Computed values

| crystal | case | functional | remark | result |
|---|---|---|---|---|
| Si₀.₅Ge₀.₅(100) fully covered by OH–Si–Ge–H dimers, with the adsorbates on alternating sides of the row | etch step (*Ge)(*GeH)(*Si)Si(OH) + HCl(g) → (*Ge)(*Si)SiCl(OH) + *GeH2 (HCl breaking the Si-Ge dimer bond), reactant geometry at Si: r(Si–O) = 1.66, r(Si–Si) = 2.36, r(Si–Ge) = 2.40 and 2.46 Å, scissile bond 2.46 Å, A_cell = 1.22 nm² | RPBE//r2SCAN+rVV10 | not checked against measurements; one random arrangement of the alloy | adsorption energy before reaction (negative if bound) -0.14 eV; reaction energy (from the separated reactants to the product) -0.37 eV |
| α-cristobalite SiO2(101) with 4.9 single silanols per nm² | reaction O-AlMeCl* + H → O-AlCl* + CH4 (ligand's removal by a hydrogen atom; following O-H* + AlMe2Cl → O-AlMeCl* + CH4; the grafted Al is bonded to one O and one OH of the surface), 1.63 nm² cell | HSE06-D3(BJ)//r2SCAN+rVV10 | not checked against measurements | adsorption energy before reaction (negative if bound) -0.03 eV; reaction energy (from the separated reactants to the separated products) -0.84 eV; reaction energy (from the separated reactants to the adsorbed products, before desorption) -1.01 eV; desorption energy of the gaseous product 0.17 eV |
| InF₃ (011̄2) surface | ligand transfer F* + BCl3 → Cl* + BFCl2, which hands Cl to a top In atom (originally bonded to 6 F; already with 2 Cl in place of as many F), surface unit cell of 1.17 nm² | rev-vdW-DF2//r2SCAN+rVV10 | not checked against measurements | adsorption energy before reaction (negative if bound) -1.35 eV |
| Ge(100)-(2×1) slab fully Cl-capped at the dimers, one Cl per dimer atom | etch step (*Ge)GeCl3 + F(g) → *Ge• + GeCl3F(g) (F• breaking the last Ge-Ge back bond; once the site has reacted with 2 Cl2), surface unit cell of 1.28 nm² | HSE06-D3(BJ)//r2SCAN+rVV10 | not checked against measurements; includes the strain of a crowded layer | adsorption energy before reaction (negative if bound) -0.39 eV; reaction energy (from the separated reactants to the separated products) -4.26 eV; reaction energy (from the separated reactants to the adsorbed products, before desorption) -4.67 eV; desorption energy of the gaseous product 0.41 eV |
| GaP(110) slab, otherwise clean | reaction H2(g) + CH3* → H* + CH4(g) (exchange with a surface group; the molecule's H atom bonds to the surface group's C atom, and the rest of the molecule stays on the surface) at a surface Ga atom, with H bonded to a neighboring P, cell area 1.25 nm² | HSE06-D3(BJ)//r2SCAN+rVV10 | not checked against measurements; a state may be no true minimum | adsorption energy before reaction (negative if bound) -0.13 eV |
| adsorbate-free bixbyite Y₂O₃(111) | etch step SOCl2(g) → Cl (on 3 Y) + SOCl (on 1 O and 1 Y) (SOCl2 breaking its S-Cl bond), 1.94 nm² supercell | rev-vdW-DF2//r2SCAN+rVV10 | not checked against measurements | adsorption energy before reaction (negative if bound) -1.17 eV; reaction energy (from the separated reactants to the product) -3.63 eV |
| fluorinated α-Al2O3(0001), with 10.2 F per nm² | ligand transfer F* + AlCl(CH3)2 → CH3* + AlFCl(CH3), which hands CH3 to a top Al atom (originally bonded to 2 O and 2 F; already with 2 CH3 in place of as many F), 1.37 nm² cell | rev-vdW-DF2//r2SCAN+rVV10 | not checked against measurements; the starting surface has a lower form | adsorption energy before reaction (negative if bound) -1.37 eV; reaction energy (from the separated reactants to the adsorbed products, before desorption) 1.03 eV |
| H-terminated 4H-SiC(0001) with one H per surface Si | reaction Si-H* + SiH3(NiPr2) → Si-SiH3* + HNiPr2 (ligand exchange on a hydrogen-ended surface), 0.98 nm² surface cell | HSE06-D3(BJ)//r2SCAN+rVV10 with a ωB97M-V cluster correction | not checked against measurements; on the hexagonally stacked one of this polytype's two terraces | adsorption energy before reaction (negative if bound) -0.55 eV; reaction energy (from the separated reactants to the separated products) 0.30 eV; reaction energy (from the separated reactants to the adsorbed products, before desorption) -0.12 eV; desorption energy of the gaseous product 0.42 eV |
| otherwise hydrogen-terminated diamond(110) | reaction H(g) + SiH2Cl* → SiH2* + HCl(g) (abstraction by a radical) at a surface C atom, neighbouring C site occupied by H, cell area 1.07 nm² | HSE06-D3(BJ)//r2SCAN+rVV10 | not checked against measurements | adsorption energy before reaction (negative if bound) -0.04 eV; reaction energy (from the separated reactants to the separated products) 0.00 eV; reaction energy (from the separated reactants to the adsorbed products, before desorption) -0.17 eV; desorption energy of the gaseous product 0.17 eV |
| amorphous Si₃N₄ with 4.3 × 10¹⁴ F/cm² and 4.3 × 10¹⁴ NH/cm² | etch step (*N)2(*NH)SiF + HCl(g) → (*N)(*NH)SiClF + *NH (HCl breaking the Si-N back bond (to *N)), Si site, starting coordination 1 F (1.59 Å) + 3 N (1.69, 1.80, 1.84 Å), rupture of the 1.80 Å bond, lateral cell area 1.16 nm² | RPBE//r2SCAN+rVV10 | not checked against measurements; one patch of a glass that a learned potential made; one site of one small amorphous model; the surface is metastable, as it has a lower form | adsorption energy before reaction (negative if bound) -0.06 eV; reaction energy (from the separated reactants to the product, at the best site found) -1.05 eV |
| H-Si(100) surface (2×1, 1 H on each dimer atom) | etch step (*Si)2(*SiH)Si• + HCl(g) → (*Si)2(*SiH)SiCl + H(g) (the dangling bond taking Cl from HCl), 1.18 nm² supercell | rev-vdW-DF2//r2SCAN+rVV10 | not checked against measurements | adsorption energy before reaction (negative if bound) -0.25 eV; reaction energy (from the separated reactants to the separated products) 0.41 eV; reaction energy (from the separated reactants to the adsorbed products, before desorption) 0.38 eV; desorption energy of the gaseous product 0.03 eV |
| fluorinated w-ZnO(101̄0) (11.9 F/nm²) | ligand transfer F* + CF3COOH → CF3COO* + HF, which hands CF3COO to a top Zn atom (originally bonded to 4 F and 1 O), surface unit cell of 1.34 nm² | HSE06-D3(BJ)//r2SCAN+rVV10 | not checked against measurements; the surface is metastable, as it has a lower form | adsorption energy before reaction (negative if bound) -0.89 eV; reaction energy (from the separated reactants to the adsorbed products, before desorption) -0.53 eV; reaction energy (from the separated reactants to the separated products, in the surface's lowest form found) -0.25 eV |
| uncovered monoclinic HfO₂ (001) | etch step *HfF + HF(g) → *HfF-F + H (on 1 O), where F is shared with Hf (HF splitting its H-F bond; once the site has reacted with 1 HF), surface unit cell of 1.06 nm² | rev-vdW-DF2//r2SCAN+rVV10 | not checked against measurements; the surface is metastable, as it has a lower form | adsorption energy before reaction (negative if bound) -0.32 eV; reaction energy (from the separated reactants to the product) -2.29 eV |
| Cl-passivated Ge(001)-(2×1) | reaction SiH2Cl2(g) + Cl* → H* + SiHCl3(g) (exchange with a surface group; the two bonds swap partners) at a surface Sn atom next to Ge, surface cell area 2.56 nm² | RPBE//r2SCAN+rVV10 | not checked against measurements | adsorption energy before reaction (negative if bound) 0.41 eV; reaction energy (from the separated reactants to the separated products) -0.19 eV; reaction energy (from the separated reactants to the adsorbed products, before desorption) 0.03 eV; desorption energy of the gaseous product -0.21 eV |
| adsorbate-free AlN(112̄0) | reaction AsH3(g) → AsH2* + H* (dissociative adsorption; AsH2 goes to the Al atom and H to the N atom) at two bonded surface atoms (bare Al and bare N), 1.07 nm² surface cell | rev-vdW-DF2//r2SCAN+rVV10 | not checked against measurements | adsorption energy before reaction (negative if bound) -0.79 eV; reaction energy (from the separated reactants to the product) -1.34 eV |
| β-ZrF₄(100) with one extra ZrF₄ unit | ligand transfer F* + SiCl4 → Cl* + SiFCl3, which hands Cl to the added Zr atom (originally bonded to 6 F; already with 2 Cl in place of as many F), surface unit cell of 1.54 nm² | r2SCAN+rVV10 | not checked against measurements | adsorption energy before reaction (negative if bound) -0.60 eV; reaction energy (from the separated reactants to the adsorbed products, before desorption) -0.15 eV; reaction energy (from the separated reactants to the separated products, in the surface's lowest form found) -0.25 eV |